Computed values

Calculations on a single Al adatom at an A-type step on Al(111) with Co in every other edge site with DFT-PBEsol (remark: the same calculation in r2SCAN+rVV10 missed its lab check on barriers; a lower route may have been missed; the adatom is metastable, as it's lower once it enters or rearranges the surface; it may sink or react before it hops; probably depends on the cell's size; the clean slab's structure differs between functionals; the added element's arrangement is assumed) yield an E_a for hopping along the step foot of 0.574 eV.
Calculations on a homoepitaxial Ru adatom at the A step of Ru(0001) (square microfacet, Mg in every third edge site) with r2SCAN+rVV10 (remark: this method missed its lab check on barriers; the adatom is metastable, as it's lower once it enters or rearranges the surface; the slab's magnetism may be an artefact; the added element's arrangement is assumed) yield an E_a for hopping along the step foot of 1.491 eV, a hopping barrier for interlayer transport down the step, measured from the upper-edge site of 0.833 eV and an E_a for step descent by exchange (initial state at the upper step edge) of 0.424 eV.
With r2SCAN+rVV10, we obtain for a single Ir adatom at an A-type step on Ir(111) with Si in every other edge site (remark: this method missed its lab check on barriers; the added element's arrangement is assumed) an E_a for hopping along the step foot of 1.314 eV, a hopping barrier for interlayer transport down the step, measured from the upper-edge site of 0.199 eV and an E_a for step descent by exchange (initial state at the upper step edge) of 0.056 eV.
Calculations on a single Cu adatom at a B step (with a triangular microfacet), with W in every second site of its edge, of Cu(111) with DFT-PBEsol (remark: the same calculation in r2SCAN+rVV10 missed its lab check on barriers; the adatom is partly embedded, or the surface buckles under it; the added element's arrangement is assumed) yield an E_a for hopping along the step foot of 0.555 eV.